Calculated properties

Formula  Theory  Result
antifluorite diiridium phosphide (111) on top of orthorhombic palladium monogermanide (111)  r²SCAN+rVV10  interfacial work of separation 2.85 J/m^2; shortest nearest-neighbor distance across the interface 2.35 Å; work function difference (Ir2P minus PdGe) 0.352 eV
tetragonal zinc tin phosphide (110) on top of cubic gallium arsenide (110)  r²SCAN+rVV10  interfacial work of separation 1.81 J/m^2; shortest nearest-neighbor distance across the interface 2.34 Å; interface dipole potential step ΔV 0.0725 eV